Formula; Symmetry; Theory; Result
Li2HPS4; P1, triclinic; DFT-PBEsol; "density 2.000 g/cm³; average nearest-neighbor distance ⟨d_NN⟩ 1.958 Å; a-axis lattice constant 5.315 Å; b lattice parameter 5.480 Å; c-axis lattice parameter 6.195 Å; mean separation ⟨d⟩ between lithium and its 4 closest neighbors 2.455 Å"
LaCsTe2; C2/m, monoclinic; DFT-HSE06; "density 5.020 g/cm³; average nearest-neighbor distance ⟨d_NN⟩ 3.404 Å; mean separation ⟨d⟩ between tellurium and its 3 closest neighbors 3.254 Å"
HgZn3Sr4O8; R-3m, rhombohedral; DFT-HSE06; "density 4.664 g/cm³; average nearest-neighbor distance ⟨d_NN⟩ 1.980 Å; a-axis lattice constant 7.680 Å; c-axis lattice parameter 18.30 Å; mean separation ⟨d⟩ between zinc and its 2 closest neighbors 1.760 Å; mean separation ⟨d⟩ between mercury and its 2 closest neighbors 1.955 Å"
Rb2MoWBr12; R-3m; DFT-r2SCAN; "density 4.360 g/cm³; average nearest-neighbor distance ⟨d_NN⟩ 2.638 Å; a-axis lattice constant 10.14 Å; c-axis lattice parameter 18.10 Å; mean separation ⟨d⟩ between tungsten and its 6 closest neighbors 2.482 Å; mean separation ⟨d⟩ between molybdenum and its 6 closest neighbors 2.515 Å"
PbRhSc3Y3Si; P-6, hexagonal; DFT-r2SCAN; "density 5.678 g/cm³; average nearest-neighbor distance ⟨d_NN⟩ 2.925 Å; a-axis lattice constant 7.699 Å; c-axis lattice parameter 4.215 Å; mean separation ⟨d⟩ between silicon and its 9 closest neighbors 3.034 Å; mean separation ⟨d⟩ between lead and its 9 closest neighbors 3.166 Å"
Au3RhMg8; C2/m, monoclinic; DFT-r2SCAN; "density 6.809 g/cm³; average nearest-neighbor distance ⟨d_NN⟩ 2.747 Å; a-axis lattice constant 9.485 Å; b lattice parameter 9.482 Å; c-axis lattice parameter 5.370 Å; angle β between the conventional lattice vectors a and c 116.2 deg"
MoWO6; P-1; r²SCAN+rVV10; "density 6.360 g/cm³; average nearest-neighbor distance ⟨d_NN⟩ 1.775 Å; a-axis lattice constant 5.340 Å; b lattice parameter 5.341 Å; c-axis lattice parameter 7.210 Å; mean separation ⟨d⟩ between molybdenum and its 4 closest neighbors 1.835 Å"
Mg2Zn3SSe4; P1; DFT-PBEsol; "density 4.254 g/cm³; average nearest-neighbor distance ⟨d_NN⟩ 2.415 Å; a-axis lattice constant 5.705 Å; b lattice parameter 6.948 Å; c-axis lattice parameter 6.998 Å; mean separation ⟨d⟩ between zinc and its 4 closest neighbors 2.421 Å"
NbYb2AsO8; I-4m2, tetragonal; DFT-HSE06; "density 6.724 g/cm³; average nearest-neighbor distance ⟨d_NN⟩ 1.841 Å; a-axis lattice constant 7.038 Å; c-axis lattice parameter 6.400 Å; mean separation ⟨d⟩ between niobium and its 4 closest neighbors 1.827 Å; mean separation ⟨d⟩ between arsenic and its 4 closest neighbors 1.692 Å"
MgZnV2O6; Amm2; DFT-PBEsol; "density 3.440 g/cm³; average nearest-neighbor distance ⟨d_NN⟩ 1.819 Å; a-axis lattice constant 5.204 Å; b lattice parameter 5.254 Å; c-axis lattice parameter 10.15 Å; mean separation ⟨d⟩ between magnesium and its 5 closest neighbors 2.025 Å"
GaIn2Al3Se6; Cm, monoclinic; HSE06+D3; "density 4.407 g/cm³; average nearest-neighbor distance ⟨d_NN⟩ 2.461 Å; a-axis lattice constant 19.93 Å; b lattice parameter 3.820 Å; c-axis lattice parameter 8.755 Å; angle β between the conventional lattice vectors a and c 105.1 deg"
Ag2Au6CaSr3; F222, orthorhombic; DFT-r2SCAN; "density 9.444 g/cm³; average nearest-neighbor distance ⟨d_NN⟩ 2.906 Å; a-axis lattice constant 7.664 Å; b lattice parameter 9.522 Å; c-axis lattice parameter 16.39 Å; mean separation ⟨d⟩ between strontium and its 12 closest neighbors 3.353 Å"